Al2AsSb [Pmn21], -1.5% uniaxial strain along [010] by MACE-MPA-0 (machine-learned potential) -> strain energy 1.513 meV per atom, σ_uniaxial (tensile > 0) -1.235 GPa
Sc5InN6 [C2/m, no. 12], (001) in-plane biaxial strain of +1.6%, no out-of-plane cell relaxation by PET-OMAD-S (machine-learned potential) -> strain energy 8.292 meV per atom, mean in-plane stress σ∥ (positive = tensile) 7.002 GPa
InGa6Sb7 [R3m, no. 160], +2% axial strain in the [11-20] direction by r2SCAN meta-GGA -> strain energy 2.834 meV per atom, σ_uniaxial (tensile > 0) 1.542 GPa
B2 IrAl, -1% axial strain in the [111] direction by MACE-MPA-0 (machine-learned potential) -> strain energy 1.528 meV per atom, σ_uniaxial (tensile > 0) -3.652 GPa
ScSnSe2I [I-4m2], +3% uniaxial strain along [001], other dimensions held by revPBE -> strain energy 5.953 meV per atom, σ_uniaxial (tensile > 0) 1.770 GPa
Li2TaNbO6 [R-3, no. 148], +3% axial strain in the [0001] direction by MACE-MPA-0+D3(BJ) (machine-learned potential) -> strain energy 5.916 meV per atom, σ_uniaxial (tensile > 0) 5.974 GPa
ordered Mg0.5Zn0.5O [R-3m, no. 166], -0.5% axial strain in the [11-20] direction by rigid-ion Morse (force field) -> strain energy 0.199 meV per atom, σ_uniaxial (tensile > 0) -1.392 GPa
Al3AsSb2 [P3m1, no. 156], -3% equibiaxial strain in (10-10) by DFT (PBEsol) -> strain energy 18.24 meV per atom, mean in-plane stress σ∥ (positive = tensile) -3.630 GPa
Rb2Pd3Se4 [Fddd, no. 70], uniaxial ε_[010] = +2%, ε⊥ = 0 by PET-MAD-S 1.6 (machine-learned potential) -> strain energy 1.365 meV per atom, σ_uniaxial (tensile > 0) 0.783 GPa
ZrHfTi2O8 [P-1, no. 2], +2% equibiaxial strain in (001) by CHGNet 0.3.0 (machine-learned potential) -> strain energy 8.347 meV per atom, mean in-plane stress σ∥ (positive = tensile) 5.627 GPa
AlTaO4 [Cmc21], -0.75% biaxial strain in the (001) plane by DFT (PBEsol) -> strain energy 1.272 meV per atom, mean in-plane stress σ∥ (positive = tensile) -2.279 GPa
In6Se5S, two-dimensional structure, in-plane εxx = εyy = -1.2% by DFT (PBEsol) -> strain energy 2.267 meV per atom, average in-plane stress (tensile positive) -0.891 N/m